Calculations on Ru(acac)2(CO)2 adsorbed on Ru(0001) precovered with 5.0 CH3 per nm² (1.59 nm² cell, acac: acetylacetonate) with rev-vdW-DF2 yield a shortest adsorbate-surface Ru-Ru bond length of 2.95 Å, a shortest C-Ru distance (adsorbate C, surface Ru) of 1.90 Å, a shortest O-Ru distance (adsorbate O, surface Ru) of 2.05 Å, a d_max(C-C) within the adsorbate of 1.52 Å, a maximum Ru-O bond length within the adsorbate of 2.13 Å and a maximum C-O bond length within the adsorbate of 1.40 Å.
With rev-vdW-DF2, we obtain for adsorbed Ru(cyclo[CH2CHCHCHCHCH]) on RuAl(110) with an outermost layer of both Al and Ru atoms (remark: an adsorbate's ring lies on the surface, and has nearly left its metal) a shortest adsorbate-surface Ru-Ru bond length of 2.32 Å, a shortest Ru-Al distance (adsorbate Ru, surface Al) of 2.47 Å, a shortest C-Ru distance (adsorbate C, surface Ru) of 2.22 Å, a d_max(C-C) within the adsorbate of 1.53 Å and an intra-adsorbate Ru–C bond length of 2.05 Å.